First-principles data

Q: What does DFT (r2SCAN) give for a neutral tantalum-site vacancy (11-fold site) in ordered Ta5Ge2.5Si0.5 (F222) (32-atom cell, from the pure elements)?
A: The E_f is 2.47 eV.

Q: What does r2SCAN+SOC give for CaAg4Sb (calcium silver antimonide) (F-43m)?
A: The density of states within about 0.4 eV of the Fermi energy is 0.358 states/eV per atom.